Computed values

Within HSE, Ti2N2S (space group P-3m1) is found to have a Voigt–Reuss–Hill shear modulus of 90.73 GPa, a Hill-averaged Young's modulus of 234.5 GPa, an elastic stiffness coefficient c11 of 307.1 GPa, an elastic stiffness coefficient c12 of 147.0 GPa, an elastic stiffness coefficient c13 of 117.0 GPa and an elastic stiffness coefficient c33 of 316.1 GPa.
Within GW (G0W0@HSE06), Zr3Br2Cl4 (space group P3m1, no. 156) is found to have a calculated direct band gap of 2.199 eV.
Within PET-MAD-S 1.6 (machine-learned potential), Cu2HgGeSe2Te2 (space group Amm2, no. 38) is found to have a volume per atom of 26 Å3/atom.
C28H30O2S2 (space group P-1) was studied in r²SCAN+D3(BJ), where its directionally averaged hole effective mass (harmonic mean) equals 2.204 m0.
BeMgGe2P4 (space group I-4) was studied in r²SCAN (remark: doubtful), where its me* equals 0.51 m0.
Within r²SCAN, HfMn2As2 (space group I4/mmm) is found to have a density of 9.867 g/cm^3, a mean nearest-neighbor separation of 2.430 Å, a unit-cell parameter a of 3.991 Å, a c-axis lattice parameter of 9.258 Å and a ⟨d⟩ from the As site to its 5 NNs of 2.309 Å.
Ti3TaTl2C2 (space group P3m1) (at 6 GPa) was studied in GGA-PBEsol, where its volume per atom equals 14 Å3/atom.
Within GGA-PBEsol, La4Y2C3Se3 (space group C2/m, no. 12) is found to have a formation energy from the elements of -1.0 eV atom⁻¹.
Ba4Hf3O10 (space group I4/mmm, no. 139) was studied in GGA-PBEsol, where its volume per atom equals 15 Å3/atom.
Within BLYP, Pt2Si3 (space group P-3m1, no. 164) (using the Pt2Al3 cell parameters) is found to have a density of states within about 0.2 eV of the Fermi energy of 0.488 states/eV per atom.
CaSb2RuO6 (space group R3) was studied in PBEsol+DMFT, where its long-time d-shell moment in the paramagnet (maximum over sites) equals 1.712 Bohr magnetons and its instantaneous d-shell moment (maximum over sites) equals 2.044 Bohr magnetons.
Within PET-MAD-S 1.6 (machine-learned potential), Ti3MoAl2 (space group Cmmm) (remark: without LO-TO splitting) is found to have a highest optical phonon frequency at Γ of 372 cm^-1.
SrCu2O2 (space group I4_1/amd, no. 141) (uniaxial [110] strain of +2.25%) was studied in HSEsol, where its calculated direct band gap equals 3.105 eV. In the lab, unstrained SrCu2O2 (tetragonal, I41/amd) shows a band gap of 3.3 eV (direct).
C2P4O4Se3 (space group C2/c, no. 15) was studied in r²SCAN+D4 (remark: doubtful), where its average high-frequency dielectric constant equals 4.377 and its directionally averaged long-wavelength refractive index equals 2.092.
In2PbC (space group P6_3/mmc, no. 194) was studied in GGA-PBEsol, where its calculated electronic band gap equals 0.0 eV.
TiCuGa2 (space group Cmcm, no. 63) (using the ScCuGa2 cell parameters) was studied in r²SCAN, where its elastic Debye temperature θD equals 326.7 K.